DFT results

ωB97M-V//ωB97X-D3(BJ) predicts that the gas-phase electron-impact dissociative ionization TiF$_2$ + e⁻ → F⁺ + TiF + 2e⁻ (remark: not checked against measurements) has a thermochemical threshold E$_{th}$(0 K) of 23.82 eV.
ωB97M-V//ωB97X-D3(BJ) predicts that the capture of a free electron by vapor-phase Mo(CO)4(PH3) with dissociation to Mo(CO)3(PH3)⁻ + CO (remark: not checked against measurements) has a thermochemical threshold E$_{th}$(0 K) of 0.47 eV.
PBE0-D3(BJ)//ωB97X-D3(BJ) predicts that the gas-phase ion-pair formation e⁻ + Ir(EtCp)(C2H4)2 → Ir(EtCp)(C2H4)⁻ + C2H4⁺ + e⁻ (remark: not checked against measurements) has a thermochemical threshold E$_{th}$(0 K) of 11.59 eV.
ωB97M-V//ωB97X-D3(BJ) gives the gas-phase dissociative ionization e⁻ + AlMe(dmae) → AlMe⁺ + dmae + 2 e⁻ (dmae: 2-dimethylaminoethoxo) (remark: not checked against measurements) a thermochemical threshold E$_{th}$(0 K) of 11.61 eV.